DFT results

r²SCAN+rVV10 run on clean CoSi2(111) surface with Si–Co–Si trilayer termination, surface Si atom (bonded to 3 Co and 2 Si, and to C of the adsorbate; level with the adsorbate-free surface's top heavy atom; one of 2 alike) beside reacted hexafluorobutadiene (split into C4F5 (on Co and Si) and F (on Si)), coverage 0.91 per nm² (remark: other products may be lower) finished: shortest bond length Si-Co = 2.24 Å, longest bond length Si-Co = 2.33 Å, shortest bond length Si-Si = 2.52 Å, longest bond length Si-Si = 2.56 Å, bond length Si-C (to the adsorbate) = 1.95 Å